Computed values

According to HSE06 on r²SCAN geometries, an O atom (bonded to 3 In and 1 Zn; 3.05 Å from the defect) at an O vacancy holding one H (charge +1; as H on metal; the missing O was bonded to 3 In; nearest metals In at 1.9 Å, In at 2.3 Å, In at 2.6 Å, Zn at 3.3 Å and Zn at 3.3 Å) in amorphous In-Zn oxide (In:Zn = 1:1) (remark: such values missed their lab check; a learned potential made the glass; includes a lasting rearrangement of the glass) has a NQCC C_Q for ¹⁷O of -2.60 MHz.

According to r²SCAN+rVV10, the etch step (*Si)GeF3 + HF(g) → *SiH + GeF4(g) (HF breaking the last Ge-Si back bond; once the site has reacted with 2 F2) on Si₀.₅Ge₀.₅(100)(2×1) with two F per dimer (one on each atom) (at the Ge that starts bonded to F at 1.70, F at 1.76, F at 1.76, F at 2.27 and Si at 2.37 Å, whose 2.37 Å bond breaks, 1.22 nm² cell) (remark: this method missed its lab check on barriers; one random arrangement of the alloy) has a barrier height ΔE‡ above the adsorbed pre-reaction complex of 1.92 eV, a relative TS energy (separated reactants = 0) of 1.51 eV and an overall barrier height (greatest energy of any state above any preceding one, desorption steps included) of 1.92 eV.

According to LAK on r²SCAN geometries, a Ga atom (bonded to 6 O at 1.87 to 2.19 Å) in amorphous Ga-Zn oxide (Ga:Zn = 5:1) (defect-free, quenched sample 8) (remark: such values missed their lab check; a learned potential made the glass) has a ⁷¹Ga C_Q of -17.9 MHz.

At the r2SCAN level, an O atom (bonded to 3 Ga; 3.12 Å from the defect) at interstitial H (charge +1; as a hydroxyl; nearest metals Ga at 2.3 Å, Ga at 2.3 Å, Ga at 2.5 Å, Ga at 2.5 Å and Ga at 3.1 Å) in amorphous form of Ga₂O₃ (remark: not checked against measurements; a learned potential made the glass; without the cell's charged background, about 0.2 eV higher per unit of positive charge; with the core hole its sign may differ) shows a ΔEB(O 1s, initial state) with respect to the pristine-film O average of -0.47 eV and a change in the atom's initial-state O 1s binding energy on introducing the defect of 0.13 eV.